r2SCAN run on YAg₃S₃ (R-3) finished: strongest IR peak position = 233 1/cm, intensity of the strongest IR band = 1362 km/mol, sum of IR intensities = 2628 km/mol, largest ω_LO among the polar modes = 306 1/cm